DFT results

We ran r²SCAN on CdHgZn5Te7 (R3m, no. 160) and found that its a-axis lattice constant is 4.406 Å and its lattice parameter c is 76.02 Å.
We ran r²SCAN on the point defect Ge_As (next to 4 Ga) in In3Ga5As8 (Fmm2, no. 42) (1 out of 16) and found that its a-axis lattice constant is 8.247 Å, its unit-cell edge length b is 8.193 Å, its lattice parameter c is 23.52 Å, its average nearest-neighbor distance at the 4-coordinate dopant site is 2.450 Å and its change in cell volume per atom is 0.135 %.